half-Heusler MgPdSb (F-43m) / RPBE (remark: not checked against measurements) / product ρλ of resistivity and mean free path (constant mean free path) 11.9 ×10⁻¹⁶ Ω m²
gaseous Zn(NEtMe), name: (ethylmethylamido)zinc / ωB97M-V without VV10//ωB97X-D3(BJ) / dipole moment 0.39 D
perovskite SrTiO3 with 1 Y for Ti and 1 Nb for Ti in 8 formula units, lowest arrangement found, stress-free, space group P1, pseudocubic axes a ≤ b ≤ c, single domain at 0 K and fixed strain / LDA (remark: the same calculation in r2SCAN+rVV10 missed its lab check; the cell is polar, so this may be a frozen ferroelectric's response; omits the quantum motion that keeps real SrTiO3 non-polar) / mean static permittivity 63.9 / static permittivity along a 49.8 / static permittivity along b 72.7 / static permittivity along c 69.2
amorphous In-Ga-Zn oxide (In:Ga:Zn = 1:1:4), In atom (neighbours O at 2.04, 2.08, 2.09, 2.21 and 2.35 Å; nearest metal In at 3.12 Å; 2.43 Å from the defect) at an O vacancy (charge +2; the missing O was bonded to 2 In and 2 Zn; nearest metals Zn at 2.4 Å, In at 2.4 Å, In at 2.4 Å, Zn at 2.9 Å and Zn at 3.4 Å) / HSE06 ΔSCF on r²SCAN geometries (remark: not checked against measurements; a learned potential made the glass; without the cell's charged background, about 0.2 eV higher per unit of positive charge) / core-level In 3d binding-energy shift (relative to its element's mean in the defect-free film) 0.27 eV
Rh substituting for W in amorphous W₅₀Si₂₀N₃₀, mean of the per-site values / r2SCAN (remark: not checked against measurements; a learned potential made the glass; other atoms move most in some hops; some hops don't start from their lowest state; sites were chosen for an easy hop of the host's atom) / barrier to hop into a neighbouring W vacancy 0.69 eV
orthorhombic TiSi₂ (Fddd), W dissolved, rich limits from the elemental reference phases or the onset of spontaneous vacancy formation, neglecting secondary compound phases / RPBE on r²SCAN geometries (remark: not checked against measurements) / equilibrium activation energy of diffusion as an interstitial, from its most stable site (Ti-rich) 3.83 eV / equilibrium activation energy of diffusion as an interstitial, from its most stable site (Si-rich) 5.38 eV
cubic RhAl (Pm3̄m), shear displacement of 1/2[111̄] across the (112) slip plane / r2SCAN / slip vector length 2.580 Å
the gas-phase reaction AuMe3(py) → AuMe3 + pyridine, py: pyridine / a collision-limit estimate on PBE0-D3(BJ) (remark: not checked against measurements) / log10 of an upper bound on the high-pressure rate constant in s⁻¹ (200 °C) 5.9 / log10 of an upper bound on the high-pressure rate constant in s⁻¹ (300 °C) 8.2 / log10 of an upper bound on the high-pressure rate constant in s⁻¹ (400 °C) 9.8